Ti2Ir2PdCuAl2 (No. 115)
functional: DFT (r2SCAN)
plasma frequency: 3.67 eV
rms Fermi velocity ⟨v_F²⟩^(1/2): 3.39 ×10⁵ m/s
product of electrical resistivity ρ and carrier mean free path λ: 12.8 ×10⁻¹⁶ Ω m²
ħω_p,min: 3.53 eV
maximum Drude plasma frequency: 3.74 eV
product of bulk resistivity and mean free path (ρ_0λ) along the optimal axis: 12.2 ×10⁻¹⁶ Ω m²

Mg2Nb2O7 (No. 12)
functional: DFT (r2SCAN)
elastic modulus c44: 23.7 GPa
elastic modulus c55: 27.9 GPa
elastic modulus c66: 14.1 GPa
elastic modulus c15: 17.9 GPa
elastic modulus c25: 2.8 GPa
elastic modulus c35: -4.0 GPa

Dy2VO5 (No. 14)
functional: r²SCAN+U
elastic modulus c44: 59.8 GPa
elastic modulus c55: 29.3 GPa
elastic modulus c66: 76.1 GPa
elastic modulus c15: 29.0 GPa
elastic modulus c25: 6.4 GPa
elastic modulus c35: -4.1 GPa

Pu2NI3 (No. 12)
functional: r²SCAN+rVV10
local magnetic moment on N: -0.21 μB

YMn2GeN (No. 63)
functional: DFT (r2SCAN)
shear modulus μ: 65.5 GPa
E-modulus: 162 GPa
Poisson ratio (ν): 0.24
density: 6.31 g/cm3
K: 102 GPa
A^U: 0.24

Sc2VMoO6 (No. 146)
functional: hybrid DFT (HSE06)
theoretical E_g^dir: 2.59 eV

SrIrBN (No. 129)
functional: DFT (r2SCAN)
formation energy per atom: -0.9 eV atom⁻¹

Y3Ni2Ag (No. 123)
functional: DFT (r2SCAN)
electric field gradient (EFG) V_zz at nickel nuclei: 0.28 ×10²¹ V/m²
Ni-site field-gradient asymmetry parameter: 0.00
Ni NQCC (absolute value): 1.09 MHz
position of the highest-frequency peak in the nickel NQR spectrum: 0.544 MHz
electric field gradient (EFG) V_zz at silver nuclei: -0.49 ×10²¹ V/m²
Ag-site field-gradient asymmetry parameter: 0.00

Rb3Ce2AcS6 (No. 12)
functional: r²SCAN+rVV10 shifted to the HSE06 gap
E_onset (direct absorption, α = 1/μm): 3.21 eV
theoretical E_onset − E_g: 0.04 eV
E_onset (direct absorption, α = 10/μm): 5.41 eV
direct optical absorption coefficient α at λ = 589 nm: 0.00 per μm
limiting efficiency of a 0.5-micrometre-thick solar cell based on the direct absorption spectrum: 2.0 %

ordered NiSn0.5Ge0.5 (No. 57)
functional: DFT (r2SCAN)
wavelength at the reflectance minimum: 410 nm
dip reflectance: 45 %

Mn2Rh (Cmcm)
functional: DFT (r2SCAN)
d_NN(Mn–Mn): 2.62 angstrom
minimum manganese–rhodium bond distance d_min: 2.65 angstrom

Ba2YTiO6 (No. 225)
functional: DFT (r2SCAN)
local magnetic moment on Ti: -0.04 μB
local magnetic moment on O: 0.17 μB